Computed values

ordered Mg₀.₅Cd₀.₅SiSb₁.₅P₀.₅ in #1 by HISS+SOC (remark: doubtful: it includes the strain energy of another functional's geometry) → ΔE_mix vs. I4̄ MgCdSi₂P₄ and I4̄ MgCdSi₂Sb₄ 26.61 meV per atom